formula  space group  case  theory  remark  result
Si5N6  P21/m  -  r²SCAN  -  volume 13.4 Å³ per atom
TiTaCN  P4/mmm  -  r²SCAN  -  density 10.19 g/cm³; energy above competing phases 50 meV/atom; cohesive energy 7.53 eV/atom; states at Fermi level 0.36 per eV per atom
CaGa2O4  P212121  -  PBEsol  -  net magnetic moment 0.00 μB per atom
SrOs3RhB4  P-1  -  r²SCAN  -  density 11.56 g/cm³; energy above competing phases 34 meV/atom; cohesive energy 6.58 eV/atom; states at Fermi level 0.51 per eV per atom
Zr2Al5Si  C2/m  (112) surface  r²SCAN  -  work function 4.12 eV
LiNiAl2  Fm-3m  (110) surface, no spin  r²SCAN  -  surface energy 1.34 J/m²
ordered Cs0.5Li5.5BP3O8  Imm2  -  r²SCAN+rVV10  -  volume 12.8 Å³ per atom
MgRhAl4  Pmma  -  r²SCAN  -  net magnetic moment 0.00 μB per atom
Ba2LaPN4  P21/m  -  a search for other structures (r²SCAN, from learned potentials' guesses)  -  height above the crystal of the lowest other structure that a search finds -29 meV per atom
MoReSi2  P-6m2  -  r²SCAN  -  net magnetic moment 0.00 μB per atom
Cu6SnO3  R-3  -  r²SCAN  -  bulk modulus 132 GPa
TiTaO3N  P21  -  r²SCAN  -  density 7.89 g/cm³; energy above competing phases 58 meV/atom; cohesive energy 7.02 eV/atom
V4CN3  P-6m2  -  r²SCAN  the magnetic order is undecided  largest atomic moment 0.11 μB; magnetisation 0.11 T; size of the spin polarisation at Fermi level 44 %; lead of parallel spins over the best other order 2 meV per magnetic atom
RbGaSb4  Pnma  temperature: 300  r²SCAN+rVV10  -  lattice thermal conductivity in its best direction at 300 K by the Boltzmann equation in r2SCAN 3.48 W/(m K); mean lattice thermal conductivity with one isotope of each element at 300 K by the Boltzmann equation in r2SCAN 1.72 W/(m K); share of the heat-carrying phonons' scattering that is by four-phonon collisions at 300 K by the Boltzmann equation in r2SCAN 14.1 %; free path beyond which half of the heat is carried at 300 K by the Boltzmann equation in r2SCAN 19.6 nm; lattice thermal conductivity along a at 300 K by the Boltzmann equation in r2SCAN 0.85 W/(m K); lattice thermal conductivity along b at 300 K by the Boltzmann equation in r2SCAN 3.48 W/(m K)
TiV3O8  P1  -  Boltzmann equation in r²SCAN+U  -  share of the lattice thermal conductivity that is tunnelling between modes at 300 K by the Boltzmann equation in r2SCAN+U 9.57 %; mean width of the phonons, as a share of their frequency, at 300 K by the Boltzmann equation in r2SCAN+U 1.82 %
NaNbO3  Pc  -  DD-r²SCANH with spin-orbit coupling  -  excess of the least direct gap over the band gap by DD-r2SCANH 0.00 eV